{"formula": "orthorhombic CsRbGeCl3Br", "sg": "Amm2, #38", "xc": "PET-OMAD-S (machine-learned potential)", "volume per atom [Å³ per atom]": 32.8}
{"formula": "monoclinic intermetallic Ta2Pd4AgHg2", "sg": "C2/m, #12", "xc": "PET-OMAD-S (machine-learned potential)", "volume per atom [Å³ per atom]": 16.3}
{"formula": "monoclinic intermetallic TiCoRh", "sg": "P2/c, #13", "xc": "GGA-PBEsol", "volume per atom [Å³ per atom]": 12.8}
{"formula": "orthorhombic intermetallic Sc2PtPdGa4", "sg": "Amm2, #38", "xc": "GGA-PBEsol", "volume per atom [Å³ per atom]": 16.5}
{"formula": "monoclinic MgZn2HgSeTe3", "sg": "Pm, #6", "xc": "r2SCAN meta-GGA", "volume per atom [Å³ per atom]": 29.6}
{"formula": "orthorhombic intermetallic CrAl", "sg": "Imma, #74", "xc": "MACE-MPA-0 (machine-learned potential)", "volume per atom [Å³ per atom]": 13.2}
{"formula": "Sc2Co3Ga", "sg": "P63/mmc", "xc": "r2SCAN meta-GGA", "remark": "doubtful: the cells may be in different spin or electronic states, so their differences needn't come from the stated change", "volume per atom [Å³ per atom]": 13.8}
{"formula": "YZnNiGe2", "sg": "I-4m2", "xc": "r²SCAN+rVV10", "volume per atom [Å³ per atom]": 16.6}
{"formula": "tetragonal intermetallic Hf4CoZn", "sg": "P4/mmm, #123", "xc": "GAM", "volume per atom [Å³ per atom]": 19.1}
{"formula": "tetragonal magnesium palladium hydride (Mg2PdH4)", "sg": "I4/mmm, #139", "xc": "r2SCAN meta-GGA", "volume per atom [Å³ per atom]": 9.0}
{"formula": "tetragonal intermetallic Ta3Mo2Fe", "sg": "P4/mmm, #123", "xc": "GGA-PBEsol", "volume per atom [Å³ per atom]": 15.6}
{"formula": "rhombohedral In5NAs3Sb", "sg": "R3m, #160", "xc": "r2SCAN meta-GGA", "volume per atom [Å³ per atom]": 27.0}